Computed values

With HSE06-D3(BJ)//r2SCAN+rVV10, we obtain for the etch step (*Ge)(*GeH)2GeH + HF(g) + H2O(g) → (*GeH)2GeHF + *GeH + H2O(g) (HF breaking the Ge-Ge back bond, with H2O as the proton's relay) on hydrogen-terminated germanium (110) with one Ge-H bond per top-layer atom (1.36 nm² cell) (remark: r2SCAN+rVV10 missed its lab check on barriers) a ΔE‡ relative to the adsorbed reactants of 1.83 eV, an E(TS) − E(separated reactants) of 1.18 eV, a reverse barrier height measured from the adsorbed product state of 0.86 eV and an overall energy barrier (largest increase from any state to a subsequent one, including desorption) of 1.83 eV. With rev-vdW-DF2//r2SCAN+rVV10, we obtain for the reaction O-SiHMe2* + NH3 → O-SiMe2(NH2)* + H2 (co-reactant's ligand exchange; following O-H* + SiH2Me2 → O-SiHMe2* + H2; the grafted Si is bonded to one O of the surface) on hydroxylated α-cristobalite SiO₂(101) (single silanols, 4.9 OH/nm²) (1.63 nm² cell) (remark: r2SCAN+rVV10 missed its lab check on barriers) a barrier height ΔE‡ referenced to the adsorbed reactant state of 1.40 eV, a ΔE‡ relative to separated reactants of 0.66 eV and an E_a,rev (from adsorbed products) of 1.63 eV. With HSE06-D3(BJ)//r2SCAN+rVV10, we obtain for the reaction Si-H* + Ta(OEt)5 → Si-Ta(OEt)4* + EtOH (ligand exchange on a hydrogen-ended surface) on 2×1-reconstructed Si(100) surface with each dimer atom capped by a single hydrogen atom (1.18 nm² cell) (remark: not checked against measurements; crowded by its periodic images) a barrier height ΔE‡ referenced to the adsorbed reactant state of 1.02 eV, a ΔE‡ relative to separated reactants of 0.04 eV and an E_a,rev (from adsorbed products) of 0.49 eV. Calculations on the reaction N-H* + N-Zr(C5H5)(NMe2)2* → (N)2Zr(C5H5)(NMe2)* + HNMe2 (later ligand exchange; following N-H* + ZrCp(NMe2)3 → N-Zr(C5H5)(NMe2)2* + HNMe2; the grafted Zr is bonded to one NH of the surface) on (0001) face of β-Si₃N₄ bearing 6.0 NH₂ and 6.0 NH per 100 Å² (1.50 nm² cell) with r2SCAN+rVV10 (remark: this method missed its lab check on barriers; may be largely strain) yield an activation energy of 0.77 eV and an E_a,rev (from adsorbed products) of 0.82 eV.